DFT results

| crystal | case | functional | remark | result |
|---|---|---|---|---|
| reaction Ru(Me-amd)2* → Ru(Me-amd)* + Me-amd* on Ru(10-15) | Me-amd: N,N'-dimethylacetamidinate | harmonic transition-state theory on optB88-vdW//rev-vdW-DF2 | the same calculation in rev-vdW-DF2 missed its lab check on barriers; the barrier may be too low, as DFT didn't follow the whole path; the barrier may be far too high, as the path may not begin at the reactant's lowest pose | log10 k_f(200 °C) in s⁻¹ 11.1; log10 k_f(300 °C) in s⁻¹ 11.4; log10 k_f(400 °C) in s⁻¹ 11.7; lg(k_rev/s⁻¹) at 300 °C, site-normalised, unit coverages 6.5 |
| the reaction Mo(N(CH3)2)4* → Mo(N(CH3)2)3* + N(CH3)2* on Mo(110) precovered with 4.6 NH per nm² | 1.75 nm² cell | harmonic transition-state theory on optB88-vdW//rev-vdW-DF2 | the same calculation in rev-vdW-DF2 missed its lab check on clean surfaces' barriers; may be too fast, as any rise to the separated fragments isn't counted | log10 k_f(200 °C) in s⁻¹ 12.4; log10 k_f(300 °C) in s⁻¹ 12.4; log10 k_f(400 °C) in s⁻¹ 12.4; log10(reaction probability per collision from the gas) at 300 °C, site blocking by the layer ignored 0.0 |